* TaLiO₂ in P6₃/mmc, temperature: 300: DFT (r2SCAN) lattice thermal conductivity in its best direction at 300 K by the Boltzmann equation in r2SCAN 17.19 W/(m K), lattice thermal conductivity in its worst direction at 300 K by the Boltzmann equation in r2SCAN 4.56 W/(m K), ratio of the best direction's lattice thermal conductivity to the worst's at 300 K by the Boltzmann equation in r2SCAN 3.77, mean lattice thermal conductivity with one isotope of each element at 300 K by the Boltzmann equation in r2SCAN 13.09 W/(m K), mean width of the phonons, as a share of their frequency, at 300 K by the Boltzmann equation in r2SCAN 3.0 %, share of the lattice thermal conductivity that is tunnelling between modes at 300 K by the Boltzmann equation in r2SCAN 2 %
* lithium tetrahydroborate (LiBH₄) in F4̄3m: DFT (r2SCAN) formation energy -0.31 eV/atom [experiment: LiBH4 (Pnma): formation enthalpy -190.8 kJ/mol (298 K)]
* CsBiMgSe3 in Cmcm: r2SCAN+rVV10 magnetic moment 0.00 μB/atom
* spinel MgLu₂Se₄: hybrid DFT (HSE06) calculated band gap 2.26 eV
* NiSrSb in P6₃/mmc: DFT (r2SCAN) volume 25.3 Å³/atom
* bismuth sulfide iodide (BiSI) in P3m1: r2SCAN+rVV10 hole mass in the heaviest direction 1.59 mₑ, holes' distance to the next band at their edge 0.52 eV, electrons' least distance to the next band, among the states near their edge 0.68 eV, holes' least distance to the next band, among the states near their edge 0.35 eV, mean electron mass within the layers 1.25 mₑ
* K3BaSbTe in P-6m2: hybrid DFT (HSE06) calculated least direct gap 1.54 eV
* VRbB₂O₆ in Pmn2₁: DFT (r2SCAN) volume 13.3 Å³/atom
* BaSb₂Te₄ in P4/mmm: r2SCAN+rVV10 magnetic moment 0.00 μB/atom
* Bi₂GeI₂ in R3̄m: optB86b-vdW density 6.72 g/cm³
* GaN₅O₁₄ in C2: hybrid DFT (HSE06) calculated least direct gap 3.68 eV
* TiPdSr₂O₆ in R3̄: DFT (r2SCAN) electronic permittivity 5.91, lowest optical vibration 9 cm⁻¹, highest vibration at Γ, with the longitudinal shift 823 cm⁻¹, largest principal refractive index 2.59, largest principal Born charge of Ti 8.29 e